Calculated properties

delafossite AgScO2 (R-3m); DFT (r2SCAN); mean atomic volume 13.8 Å³/atom
LiCuFeSnS4 (Pm); DFT (r2SCAN); mean atomic volume 19.5 Å³/atom